Computed values

free-standing wurtzite (P6_3mc) ZnO(11-20) slab with 10 cation layers, 1 × (2 N replacing 3 O) per surface in a 29 Å² cell | one-shot HSE06 on r2SCAN+rVV10 orbitals and geometries (remark: not checked against measurements; the k-mesh can miss a band edge) | two-surface average ionization energy (IE): 6.06 eV | depth of the conduction band minimum below the vacuum level, averaged over both faces: 3.85 eV | calculated energy gap (counting any surface states): 2.2 eV
gadolinium and fluorine co-doped monoclinic Hf0.5Zr0.5O2 (P21/c) with cation-site and anion-site dopant fractions of 6.25% and 3.12% respectively, zero pressure, one Hf15Zr15Gd2O62F2 SQS | DFT (LDA) (remark: not checked against measurements) | mean optical dielectric constant: 5.03
the gas-phase ion-pair formation e⁻ + ZnCl2(NCMe) → ZnCl(NCMe)⁺ + Cl⁻ + e⁻, NCMe: acetonitrile | B2GP-PLYP-D3(BJ)//ωB97X-D3(BJ) (remark: not checked against measurements) | thermochemical threshold Eth(0 K): 6.82 eV
4H-SiC, Cr_Si, 4H polytype, charge -1, spin 3/2, on the quasi-cubic site of Si, about Cs symmetry, nucleus: Si with 4 C at 1.85 to 1.91 Å, 3.12 Å from the atom with the most spin, mean of 2 alike | DFT-HSE06 (remark: the isotropic part lacks core polarization) | ²⁹Si Fermi contact term: -9.97 MHz | ²⁹Si anisotropic hyperfine parameter b (with A∥ = a + 2b): -0.72 MHz
aqueous oxidation of the Si-H bond of Si(AsH2)(SiH3)(OH)-H (a cluster model of silicon with arsenic) by peracetic acid, 3 additional explicit water molecules, 1 M etchant, single-step oxidation | ωB97M-V/SMD//B3LYP-D4 (remark: this method missed its lab check; the change with temperature is unreliable) | ΔG‡(80 °C, largest rise from reactants or any earlier minimum): 126.9 kJ/mol | log₁₀(k_TST/s⁻¹) per bond (80 °C, [etchant] = 1 M): -5.9
gas-phase dissociation GeHMe⁺ → GeH⁺ + CH3 | ωB97M-V//ωB97X-D3(BJ) (remark: not checked against measurements) | 0 K dissociation energy: 2.02 eV
amorphous phase of In-Ga-Zn-O with 5:1:3 cation stoichiometry, O atom (bonded to 1 In and 3 Zn at 1.91 to 2.35 Å), quenched sample no. 2, free of defects | DFT-r2SCAN (remark: such values missed their lab check; a learned potential made the glass) | C_Q (e²qQ/h) of ¹⁷O: -1.60 MHz | asymmetry parameter η of the electric field gradient tensor: 0.46
amorphous phase of In-Ga-Zn-O with 4:2:3 cation stoichiometry, In atom (bonded to 5 O; to 6 O without the defect; 2.06 Å from the defect) at an O vacancy (charge 0; the missing O was bonded to 2 In and 2 Zn; nearest metals In at 2.1 Å, Zn at 2.1 Å, Zn at 2.6 Å, In at 3.2 Å and In at 3.5 Å) | LAK on r2SCAN geometries (remark: such values missed their lab check, which had only other elements; a learned potential made the glass; it may ionize in a larger cell; includes a lasting rearrangement of the glass) | ¹¹⁵In nuclear quadrupole coupling constant (C_Q): 338 MHz
single Au atom on freestanding 1T-PtSe2 monolayer with one Se vacancy in the top Se layer, adsorption from the upper side, relaxed | r2SCAN+rVV10 | net Bader charge of Au: 0.02 e | local magnetic moment on the Au atom from Hirshfeld partitioning: 0.11 Bohr magnetons | net spin moment: 1 Bohr magnetons | minimum Au–Pt separation: 2.61 Å
monoclinic ZrO2 (P2_1/c), K_i diffusion, path: the lowest for long-range travel along one line, charge +1 | DFT-HSE06 (remark: a rival form or path lies close; not checked against measurements) | migration volume ΔVm = ∂Em/∂P: 8.0 Å3 | dE_m/dε for in-plane biaxial strain, (001) plane (ε > 0 in tension): -106 meV/% | dE_m/dε (uniaxial stress ∥ [100], tensile ε > 0): -68 meV/%
O at the Σ9 (114)[1-10] symmetric tilt grain boundary in fcc Ir, most stable interstitial site, one solute atom per 1.25 nm² | DFT-r2SCAN (remark: this method missed its lab check) | impurity segregation energy with respect to the substitutional position in bulk Ir (negative = attractive): -1.28 eV
SiH2I2/NiSi(010) (Ni/Si-terminated, axis convention b < a < c) | rev-vdW-DF2 (remark: this method missed its lab check on binding energies; some starts fell apart, so it may be short-lived) | harmonic Gibbs free energy of adsorption at 10 Pa and 200 °C: 0.00 eV | harmonic Gibbs free energy of adsorption at 10 Pa and 300 °C: 0.27 eV | harmonic Gibbs free energy of adsorption at 10 Pa and 400 °C: 0.54 eV
polar orthorhombic (Pca21) HfO2 with Te on 12.5% of the cation sites, stress-free, one quasi-random Hf28Te4O64 cell | DFT-r2SCAN (remark: not checked against measurements) | mean optical dielectric constant: 4.97
[SbCl4(H2O)]⁻(aq), distorted square-based pyramidal, singlet spin state | B3LYP-D4/C-PCM with no outer waters | O-H bond distance (most positive H): 0.971 Å | ZPE correction: 70.0 kJ/mol | antimony coordination number (CN): 5
RhSi (Pnma), free-standing 0.47 nm diameter [010] nanowire, 4 atoms per repeat, as Rh2Si2 | PBEsol on rescaled r2SCAN geometries (remark: this method missed its lab check on elements' work functions) | workfunction ϕ: 3.74 eV
H-terminated Ge(111), reaction Si3H8(g) + H* → Si2H5* + SiH4(g) (exchange with a surface group; the molecule's Si atom gives one of its own H atoms to the leaving group, and takes the surface's) at a surface Ge atom, slab model with a 1.25 nm² lateral cell | transition-state theory on r2SCAN+rVV10 (remark: not checked against measurements) | log10 of the reaction rate per free site in s⁻¹ from the gas at 1 Torr and 300 °C: -11.4 | log10 of the reaction rate per free site in s⁻¹ from the gas at 1 Torr and 400 °C: -9.5 | log10 of the reaction rate per free site in s⁻¹ from the gas at 1 Torr and 500 °C: -8.1 | log10 of the rate constant in s⁻¹ from the adsorbed state at 300 °C: -2.4 | log10 of the rate constant in s⁻¹ from the adsorbed state at 400 °C: -0.2 | log10 of the rate constant in s⁻¹ from the adsorbed state at 500 °C: 1.4
Pt(CH3)2(CO)2 dissociation into Pt(CH3)(CO)2 and CH3 on the Si-terminated (011) surface of PtSi (lattice axes b < a < c) | optB88-vdW//rev-vdW-DF2 (remark: this method puts whole depositions too far uphill) | reaction energy relative to isolated adsorbed species, without coadsorbate interactions: -1.37 eV
the reaction cyclo[CCCH2CH2CHCHCH2CH]* → cyclo[CCCH2CH2CCHCH2CH]* + H* on Ru(0001) | r2SCAN+rVV10//rev-vdW-DF2 (remark: the same calculation in rev-vdW-DF2 missed its lab check) | forward activation barrier from the adsorbed reactant: 0.32 eV
rutile cell of 16 TiO2 formula units with 2 Ti replaced with Al and 1 O atom removed, lowest arrangement found, (100) film at -1% biaxial strain, space group Cm, the ideal rutile cell's axes, single domain at 0 K and fixed strain | DFT-PBEsol (remark: the same calculation in r2SCAN+rVV10 missed its lab check; the rutile cell can't hold a distortion that may lower it; the cell is polar, so this may be a frozen ferroelectric's response; undoped rutile TiO2 comes out much too soft) | mean static relative permittivity: 650 | static dielectric constant εs normal to the film plane: 132 | static dielectric constant along a: 133 | zero-frequency dielectric constant for E ∥ b: 114 | c-axis static κ: 1700
two-atom system of uncharged Ni and Cd in free space, lowest electronic state found, unrestricted calculation | scalar-relativistic r2SCAN (remark: spin-contaminated, so the true ground state's may differ) | number of excess majority-spin electrons at a distance of 0.3 Å: 0.00 | number of excess majority-spin electrons at a distance of 0.45 Å: 2 | number of excess majority-spin electrons at a distance of 1.8 Å: 0.00
gas-phase ion-pair formation e⁻ + 4-ClC6H4NH2 → C6H4Cl⁺ (SMILES Clc1cc[c]cc1) + NH2⁻ + e⁻, parent molecule: 4-chloroaniline | r2SCAN-D4//ωB97X-D3(BJ) (remark: not checked against measurements) | thermochemical threshold Eth(0 K): 12.20 eV
amorphous Ga2O3, Ga atom (neighbours O at 1.87, 1.89, 1.91, 1.95 and 1.96 Å; nearest metal Ga at 2.89 Å; 2.53 Å from the defect) at interstitial H (charge 0; as unbonded H; nearest metals Ga at 2.4 Å, Ga at 2.4 Å, Ga at 2.5 Å, Ga at 2.7 Å and Ga at 3.0 Å) | LAK on r2SCAN geometries (remark: a learned potential made the glass; this form is never the stable one in HSE06) | Ns↑ − Ns↓ in the atom's PAW sphere: -0.002 electrons | p-electron spin moment of the atom within its PAW sphere: -0.003 electrons | net spin of d character in the atom's projector augmented-wave sphere: 0.000 electrons
stack of α-In2Se3-type In2S3 (fourfold side down), α-In2Se3-type In2S3 (fourfold side up) and α-In2Se3-type In2S3 (fourfold side down) (bottom to top) in AbBcA BaCcB CaAbC stacking, atomic planes listed from the bottom, A/B/C for anions and a/b/c for cations | DFT (LDA) (remark: not checked against measurements) | energy of the valence band top measured from the vacuum level above: -7.000 eV | CBM vs. vacuum (top surface): -6.270 eV
amorphous HfO2 with 6.7 OH groups/nm², C atom (bonded to 3 H and Ga; one of 3 alike) of intact adsorbed GaMe3, surface coverage 0.84 nm⁻² | HSE06 ΔSCF on r2SCAN+rVV10 geometries (remark: its lab check passed, but had no case like this; one small patch, and a learned potential made the glass) | C 1s core-level binding energy (CLBE, from the surface's pre-adsorption vacuum level, aligned to one measured peak): 287.50 eV